Task: estimate the rVV10 result for FH$_3$Si (space group P2$_1$/c, no. 14).
Answer: ΔH$_f$ -0.79 eV/atom

Q: What does r2SCAN+rVV10 give for C$_7$H$_5$AtO$_2$ (space group P2$_1$, no. 4)?
A: The ΔH$_f$ is -0.20 eV/atom.

Q: What does PBEsol give for Ag$_2$BaGa$_3$ (space group P6/mmm, no. 191)?
A: The ΔH$_f$ is -0.31 eV/atom.

Task: estimate the PBEsol result for BaGaMnPd (space group R3m, no. 160).
Answer: ΔH$_f$ -0.26 eV/atom

Task: estimate the RPA@r2SCAN result for MgCr2TaO6 (space group R3).
Answer: ΔH$_f$ -2.54 eV/atom

Task: estimate the LDA result for Ga$_2$Ti$_3$ (space group P4/mbm, no. 127).
Answer: ΔH$_f$ -0.45 eV/atom

Task: estimate the r2SCAN+D3(BJ)-ATM result for Ge$_2$H$_8$NO$_2$P (space group P2$_1$/c, no. 14).
Answer: ΔH$_f$ -0.45 eV/atom

Task: estimate the PET-OMat-S (machine-learned potential) result for FeLa$_3$Sn (space group P4mm, no. 99).
Answer: ΔH$_f$ -0.36 eV/atom